DFT results

cubic Cu in Fm-3m, no. 225, pair of substitutional nickel (replacing copper) and interstitial nitrogen atoms, 108-atom host supercell / DFT-r2SCAN / Ni-N distance (in the most stable configuration found) 1.80 Å